First-principles data

With DFT (PBEsol), we obtain for Zn substituting for Fe in Co2FeAl (Fm-3m) (1 in 8) a density of states within about 0.4 eV of the Fermi level of 0.454 states/eV per atom, a spin polarisation near the Fermi level of 5.73 %, a net spin moment of the cell of 33.94 μB and a largest spin moment on one atom of 2.742 μB.
Calculations on a (110)-oriented film of ordered W0.5Mo0.5Ge2 (about 9 Å thick, with Ta for the outermost Mo) with HSE06 hybrid DFT yield a calculated band gap of 0.00 eV.
With r2SCAN meta-GGA, we obtain for Sc4Pt2CuZn (11-20) (R-3m, No. 166) (6.9 Å film) a work function of 3.69 eV.
With DFT (PBEsol), we obtain for Co6AgCu7 (Amm2, No. 38) a lattice constant a of 4.099 Å, a lattice constant b of 2.509 Å and a lattice constant c of 30.91 Å.